We ran HISS on Sr2FeNbO6 (space group C2/m) (+1.2% uniaxial strain along [010]) (remark: not the ground state) and found that its net moment is 0.50 μB per atom.